| Formula | Space group | Method | Result | observed |
|---|---|---|---|---|
| Li₃CrU₃S₈ | R3̄m, rhombohedral | r2SCAN meta-GGA | Cr-projected spin moment magnitude from a calculation with spin-orbit coupling 2.98 μB; U-projected spin moment magnitude from a calculation with spin-orbit coupling 2.15 μB; total ms (with SOC) 10.65 μB per formula unit | - |
| Ba₄La₃YTe₈ | R3̄m, rhombohedral | HSE06 hybrid DFT | computed band gap 0.00 eV | - |
| Cs2SnNb6Cl18 | R-3 | r2SCAN+rVV10 | Cs 5p orbital occupancy per atom 6.0; mean energy of the filled cesium 5p states measured from the valence band edge -8.34 eV; Sn 5s orbital occupancy per atom 1.9; mean energy of the filled tin 5s states measured from the valence band edge -5.35 eV; Sn 5p orbital occupancy per atom 1.3; Nb 4d orbital occupancy per atom 3.8 | - |
| YSc₃Mg₄ | P4/mmm, tetragonal | r2SCAN meta-GGA | ⟨V_Bader⟩(Y) 22.8 Å^3; ⟨V_Bader⟩(Sc) 18.9 Å^3; ⟨V_Bader⟩(Mg) 28.9 Å^3 | - |
| V₈CrAl₂ | C2/m, monoclinic | r2SCAN meta-GGA | E_form -0.05 eV/atom | - |
| MgZrCo₄ | F4̄3m, cubic | r2SCAN meta-GGA | Mg magnetic moment -0.07 μB; Zr magnetic moment -0.42 μB; Co magnetic moment 1.64 μB | - |
| CaRhGe₃ | I4mm, tetragonal | r2SCAN meta-GGA | width of the hyperbolic region 0.00 eV; average interband dielectric loss factor ε″ over the 800–2500 nm band 47 | - |
| Cs₃Tl₃VBr₈ | R3̄m, rhombohedral | r2SCAN+U+rVV10 | shortest V–Br distance 2.71 Å; shortest Tl–Br distance 3.29 Å; shortest Cs–Br distance 3.50 Å | - |
| BaZr(BO₃)₂ | R3̄, rhombohedral | r2SCAN meta-GGA | E_form -3.18 eV/atom | - |
| Sm₉Sb₅O₅ | P4/n, tetragonal | r2SCAN meta-GGA | σ_abs/V for a small spherical nanoparticle in water at λ = 400–700 nm 11 μm²/μm³; σ_abs/V for a small spherical nanoparticle in water at λ = 700–1350 nm 5.5 μm²/μm³ | - |
| P | Pm | r2SCAN+rVV10 shifted to the HSE06 gap | n(0) 2.92; high-frequency dielectric constant 8.54; optical constant n at 589 nm 3.48; double refraction at long wavelengths 0.614; double refraction for 589 nm light 1.226; direct absorption edge (α = 1 μm⁻¹) 2.17 eV | P (I-43m): refractive index = 2.1442 (at 589 nm, isotropic form); P (black phosphorus, Cmce): size of the birefringence = 0.245 (at 520 nm) |
| BaNiRhZn | R3m | r2SCAN meta-GGA | R(450 nm) 50 %; R(550 nm) 47 %; R(633 nm) 50 %; R(650 nm) 50 % | - |
| Y₂Pd₅Ga₄ | Fmmm, orthorhombic | r2SCAN meta-GGA | volume per atom 18.4 Å^3/atom | - |
| Y₆As₂TeSe₃ | C2/m, monoclinic | r2SCAN+rVV10 | stiffness matrix element C11 178 GPa; stiffness matrix element C12 27.1 GPa; stiffness matrix element C13 31.6 GPa; stiffness matrix element C22 141 GPa; stiffness matrix element C23 72.0 GPa; stiffness matrix element C33 133 GPa | - |
| CrRh4Ga3 | R-3m | r2SCAN meta-GGA | resistivity–mean free path product along the worst axis 65.2 ×10⁻¹⁶ Ω m² | - |
| Ca2Ru2Ge2C | C2/m | r2SCAN meta-GGA | main component Vzz of the EFG tensor at C -3.47 ×10²¹ V/m²; quadrupole asymmetry parameter for carbon 0.43 | - |
| Y₂Ga₂Sn | P4/mbm, tetragonal | r2SCAN meta-GGA | volume per atom 22.8 Å^3/atom | - |
| Fr₂KMo₃F₁₂ | R3̄m, rhombohedral | r2SCAN+U | magnetization M 0.17 Bohr magnetons per atom | - |
| Bi₄V₂O₁₁ | P1, triclinic | r2SCAN meta-GGA | average Bader charge of Bi 1.99 e; average Bader charge of V 2.22 e; average Bader charge of O -1.13 e | - |
| LaMgRuIn₃ | Pmma, orthorhombic | r2SCAN meta-GGA | CIELAB lightness L* 79; a* value 0.00; CIELAB b* (+ yellow, − blue) 2; C* value in CIELAB color space 2 | - |
| C₈H₁₃F₂N₃O₃S | P2₁, monoclinic | r2SCAN+rVV10 | ΔE_hull 203 meV atom⁻¹; E_coh 4.50 eV/atom; mass per unit volume 1.73 g/cc | - |
| K₂VCl₆ | Pnnm, orthorhombic | HSE06 hybrid DFT | computed band gap 2.33 eV | - |
| Nb₂Fe₂BiSb | Pm, monoclinic | r2SCAN shifted to the HSE06 gap | real part of the refractive index at 589 nm with the electric field 37° off the a axis 6.28; refractive index along the b axis at 589 nm 6.29; refractive index n for 589 nm light polarised at 18° to the c axis 6.32 | - |
| FrLaZnSe₃ | Cmcm, orthorhombic | r2SCAN+rVV10 | La 5d orbital occupancy per atom 1.8; La 4f orbital occupancy per atom 0.2; mean energy of the filled lanthanum 4f states measured from the valence band edge -0.71 eV; Zn 3d orbital occupancy per atom 10; mean energy of the filled zinc 3d states measured from the valence band edge -6.13 eV; Se 4p orbital occupancy per atom 4.9 | - |